r2SCAN+rVV10 run on hydroxylated α-cristobalite SiO₂(101) (single silanols, 4.9 OH/nm²), band of the antisymmetric Si-O stretch of O bonded to C and Si (mixed with the skeletal bend at Si bonded to C and three O; one mode per cell) at the reacting site after the step O-H* + SiPh(OMe)3 → O-SiPh(OMe)2* + MeOH, cell covering 1.6 square nanometres (remark: not checked against measurements; the product may have lower forms) finished: infrared intensity (per cell, field normal to the surface) = 0.3 km/mol
rev-vdW-DF2 run on Si(001)-(2×1) slab with the remaining surface sites passivated by hydrogen, band of the rock of SnH3 bonded to Ge (2 modes per cell) at the reacting site after the step SnH4(g) → SnH3* + H* (at the two atoms of one dimer (bare Ge and bare Ge)), cell covering 2.4 square nanometres (remark: not checked against measurements; the product may have lower forms) finished: infrared intensity (per cell, field normal to the surface) = 2.0 km/mol